Simulation summary

We ran HSE06 on Sr2Pb4I11Br [Pm] (remark: doubtful: it includes the strain energy of another functional's geometry) and found that its energy of mixing from SrPb2Br6 and SrPb2I6 in the R-3m structure is -8.107 meV/atom.